Simulation summary

Calculations on the (111) surface of GdB6 in Pm-3m (ending in 3 B over Gd) with r2SCAN yield a sphere-integrated magnetisation of the outermost gadolinium atoms of 6.96 Bohr magnetons.
Calculations on Ga4SbAs3(210) in #215 (half a layer of Ga termination above SbAs, from the bulk band edges) with r2SCAN+rVV10 yield an electron affinity (EA) of 4.27 eV.
With r2SCAN+rVV10, we obtain for the (110) surface of Ag2SnTe2Se in Cmc21 (ending in SnTeSe over Ag) a specific surface energy of 0.36 J/m2.
Calculations on As_S in GaS in #187 (2i site at (2/3, 1/3, 0.15), under the growth conditions most favorable for the defect) with r2SCAN+rVV10 with HSE06 band edges yield a defect formation energy at mid-gap of 0.72 eV.